Calculated properties

compound & space group & theory & incompressibility [GPa] \\
\hline
Ba2AlV2F11 & P32 & r2SCAN+U & 58 \\
AuGeSe3 & C2/m & r2SCAN+rVV10 & 30 \\
La8GeSb5 & I-4 & r2SCAN+rVV10 & 58 \\
MgTiTa & P4/nmm & r²SCAN & 84 \\
Mn5FeCo4 & P4/mmm & r²SCAN & 170 \\
Ba2RhIrSi2 & P-4m2 & r2SCAN+rVV10 & 37 \\
La3Zn4Si2 & C2/m & r²SCAN & 71 \\
Re3Se4Cl & P-1 & r2SCAN+rVV10 & 37 \\
Ta3PdAl2C & Fd-3m & r²SCAN & 216 \\
Sr3MgSn3 & C2/m & r²SCAN & 37 \\
ZrTi2Rh3 & P4/mmm & r²SCAN & 188 \\
ScRhZn11 & C2/m & r²SCAN & 106 \\
UH12C8O6 & P-1 & r2SCAN+rVV10 & 34 \\
Mg2Ru5B4 & Pbam & r²SCAN & 247 \\
Cd2Re2O7 & Fd-3m & r²SCAN & 178 \\
Sc3MnPd2 & Pmmm & r²SCAN & 94 \\
Ni3PdGa3Al & R3 & r²SCAN & 163 \\
NiInSn & F-43m & r²SCAN & 96 \\
NbIrB3 & Cmcm & r²SCAN & 317 \\
Y2IrGa & P21/m & r²SCAN & 87 \\
Ba3SeS2 & C2/c & r2SCAN+rVV10 & 44 \\
TlFe2S3 & P21/m & r²SCAN & 17 \\
GdAl2Si2 & P-3m1 & r²SCAN & 81 \\
Ca2YMgS4 & P2/m & r²SCAN & 74 \\